Simulation summary

diamond cubic elemental silicon, Ru interstitial, most stable configuration of each charge state
functional: r2SCAN meta-GGA
ΔV_rel (q = -1, EF = EV): -0.6 Å3
relaxation volume of the defect with charge -1, electron chemical potential at the CBM: 2.2 Å3
dE_f/dε_∥ ((001) biaxial strain, tension positive, charge state -1, EF = E_VBM): 5 meV/%
strain coefficient of the formation energy for uniaxial stress along [110], tension positive, charge state q = -1, EF = VBM: 2 meV/%

rutile TiO2, (110) film strained 50% of the way to the lattice of MoO2, space group Imma
functional: DFT-LDA
remark: not checked against measurements
energy cost of straining the stress-free cell: 44.7 meV per formula unit
average in-plane stress (tensile positive): -1.8 GPa
in-plane lattice-mismatch strain via basal parameter a (negative if compressive): 2.89 %
in-plane misfit strain from the c lattice constant (tensile positive): -2.76 %